Calculations on Th substituting for Ir at the Σ5 (210)[001] symmetric tilt grain boundary in fcc Ir (one Th atom per 0.17 nm² of boundary, pulled along its normal at 0 K with the lateral lattice held, 30-site bicrystal 3.9 Å across at its narrowest with boundaries 13 Å apart, strain counted from the clean bicrystal's length, tension positive) with RPBE yield a σ<sub>n</sub> at ε = 21% of 19.9 GPa. With r2SCAN+rVV10, we obtain for one N2 molecule in amorphous GeO2 (at one cell's lowest site, centred 3.13 Å from the nearest atom of the undisturbed glass, closest contact N to O 3.08 Å, at rest) (remark: a learned potential made the glass) a guest harm. vib. freq. (highest, glass fixed) of 2500 cm-1, a harmonic vibrational frequency of the guest's 2nd highest mode with the glass atoms frozen of 130 cm-1, a 3rd largest harmonic wavenumber of the guest species with the host immobilized of 100 cm-1, a harmonic wavenumber ν̃ of the 4th highest guest mode in a rigid glass matrix of 90 cm-1, a harmonic wavenumber ν̃ of the 5th highest guest mode in a rigid glass matrix of 70 cm-1 and a harmonic wavenumber ν̃ of the 6th highest guest mode in a rigid glass matrix of 50 cm-1. Calculations on one He atom in SiOₓ (amorphous, x = 1.5, cell formula Si<sub>44</sub>O<sub>66</sub>) (at one cell's bottleneck, in a ring of 7 Si and 7 O atoms, centred 2.3 Å from the nearest atom of the undisturbed glass, closest contact He to O 2.42 Å) with r2SCAN+rVV10 (remark: not checked against measurements; the glass is a bond-switching model) yield a percolation barrier for permeation through the glass, measured from the free gas of 0.17 eV, a diffusion barrier (highest point on the lowest-barrier path through the glass, relative to the lowest-energy site) of 0.22 eV and a ZPVE contribution to the permeation energy barrier of 0.04 eV. With LDA on r2SCAN+rVV10 geometries, we obtain for a slab model of the orthorhombic Pca21 ZrO<sub>2</sub> (111) surface (free-standing, 6 cation layers) (polar axis along c, 1×2 supercell (92 Å²) with 2 OH⁻ adsorbed on the positive surface and 2 H⁺ on the negative surface, 2 Al substituting for Zr and 1 oxygen vacancy, dopants in the outermost cation layer of the negative polar surface) (remark: not checked against measurements; includes a lasting rearrangement of the host; sensitive to the arrangement of H) a doping-induced change in the vacuum level difference (positive polar surface minus negative polar surface) of -0.13 eV.